bare InP(110), reaction H2 → H* + H* (dissociative adsorption), 1.47 nm² cell
functional: r2SCAN+rVV10
q_Bader of the reacting In atom at the TS: 0.96 e
q_Bader of the reacting P atom at the TS: -0.78 e